Simulation summary

compound; system; functional; remark; RA_doped − RA_clean [fΩ m²]; resistance–area product (RA) [fΩ m²]; R̄ [%]; area-normalised Landauer conductance, G/A [×10¹⁵ S/m²]
Zn at the Σ11 (113)[1-10] symmetric tilt grain boundary in fcc Ir; substituting for Ir, 8.16 solute atoms per nm²; PBEsol + Landauer transport; "the same calculation in r2SCAN missed its lab check on pure metals' clean boundaries; may not be converged"; 0.405; 0.683; 58.4; 0.8542
S_Co substitution at the Σ11 (113)[11̄0] STGB in CaF2-type CoSi₂; 1.07 solute atoms per nm²; r²SCAN + Landauer transport; "this method missed its lab check on pure metals' clean boundaries; may not be converged"; 0.13; 2.11; 62.9; 0.2976
C at the Σ11 (113)[1-10] symmetric tilt grain boundary in fcc Rh; interstitial, 1.19 solute atoms per nm²; r²SCAN + Landauer transport; this method missed its lab check on pure metals' clean boundaries; 0.014; 0.208; 32.9; 1.584
Mn replacing Ni at a (110) twin boundary in NiSi (MnP-type); 2.94 solute atoms per nm²; LDA + Landauer transport; "the same calculation in r2SCAN missed its lab check on pure metals' clean boundaries; the functionals differ widely on the added resistance; what a magnetic solute adds depends strongly on the functional; the functionals differ on the solute's moment; may not be converged"; 0.6; 1.74; 51.8; 0.2982
Mo-site Mg in the (112)[11̄0] symmetric tilt GB of MoSi₂ (C11b); 1.22 solute atoms per nm²; LAK + Landauer transport; "the same calculation in r2SCAN missed its lab check on pure metals' clean boundaries; the functionals differ widely on the added resistance; may not be converged; sensitive to the cell, as the crystal has few channels"; 0.1; 16.5; 65.8; 0.03982
N_i at the Σ5 (310)[001] STGB in NiAl (CsCl type); 3.86 solute atoms per nm²; LAK + Landauer transport; "the same calculation in r2SCAN missed its lab check on pure metals' clean boundaries; the solute changed the boundary's structure"; 0.399; 0.993; 49.8; 0.5009
Co at the (10-11)[1-210] symmetric tilt grain boundary in hcp Ru; substituting for Ru, 7.6 solute atoms per nm²; LDA + Landauer transport; "the same calculation in r2SCAN missed its lab check on pure metals' clean boundaries; the functionals differ widely on the added resistance; what a magnetic solute adds depends strongly on the functional; the functionals differ on the solute's moment; may not be converged; its magnetic state is unsure"; 0.026; 0.308; 33.4; 1.082
Si at the Σ13 (510) symmetric tilt boundary with a [001] tilt axis in bcc molybdenum; interstitial, 3.95 solute atoms per nm²; r²SCAN + Landauer transport; "this method missed its lab check on pure metals' clean boundaries; may not be converged"; 0.295; 0.883; 52.2; 0.5911
Mn-substituted Σ5 (310)[001] STGB (Ru site) of CsCl-type RuAl; 1.18 solute atoms per nm²; LDA + Landauer transport; "the same calculation in r2SCAN missed its lab check on pure metals' clean boundaries; what a magnetic solute adds depends strongly on the functional; may not be converged"; -0.14; 2.08; 73.2; 0.3514
F at the Σ5 (310)[001] symmetric tilt grain boundary in fcc Cu; substituting for Cu, 2.47 solute atoms per nm²; PBEsol + Landauer transport; the same calculation in r2SCAN missed its lab check on pure metals' clean boundaries; 0.225; 0.377; 30.2; 0.8006
Si substituting for Al at the (112)[11̄0] symmetric tilt grain boundary in θ-CuAl₂; 1.21 solute atoms per nm²; PBEsol + Landauer transport; "the same calculation in r2SCAN missed its lab check on pure metals' clean boundaries; may include another fault beside the boundary; a lower structure may exist; may not be converged"; 0.048; 0.564; 36.7; 0.6507
Ag substituting for Ti at the (011) twin boundary in C54 TiSi2; 3.53 solute atoms per nm², with a the shortest axis and c the longest; PBEsol + Landauer transport; "the same calculation in r2SCAN missed its lab check on pure metals' clean boundaries; may not be converged"; 2.96; 3.75; 69.6; 0.1858
P substituting for Al at the Σ3 (112)[1-10] symmetric tilt grain boundary in L12 Al3Sc; 1.22 solute atoms per nm²; LAK + Landauer transport; "the same calculation in r2SCAN missed its lab check on pure metals' clean boundaries; may not be converged"; 0; 1.77; 49.9; 0.2813